Within r²SCAN+rVV10, ThTe2 in P4/n is found to have a volume per atom of 34 Å^3/atom. Within r2SCAN meta-GGA, ZnHfRuO6 in P2/c is found to have a volume per atom of 11 Å^3/atom. Hf2Ga2N in P1 was studied in r2SCAN meta-GGA, where its volume per atom equals 15 Å^3/atom. LiCuMn3Se4 in P-43m was studied in r2SCAN meta-GGA, where its volume per atom equals 23 Å^3/atom. Ca3ZrO5 in P63/mmc was studied in r2SCAN meta-GGA, where its volume per atom equals 13 Å^3/atom. Within r2SCAN meta-GGA, Zr6Nb3C2N7 in R-3m is found to have a volume per atom of 12 Å^3/atom. Within r2SCAN meta-GGA, Ca3La2As4 in Pnma (without spin polarization) is found to have a volume per atom of 29 Å^3/atom. TlSr4Hf12TaO32 in P-1 was studied in HSE06 hybrid DFT, where its volume per atom equals 13 Å^3/atom. TiMo2N4 in Pnnm was studied in r2SCAN meta-GGA, where its volume per atom equals 10 Å^3/atom. Within r²SCAN+rVV10, NiGaAlS4 in P4122 is found to have a volume per atom of 17 Å^3/atom. Sc2Ta2N in P4/nmm was studied in r2SCAN meta-GGA, where its volume per atom equals 16 Å^3/atom. ScIn5O4 in R-3m was studied in r2SCAN meta-GGA, where its volume per atom equals 18 Å^3/atom.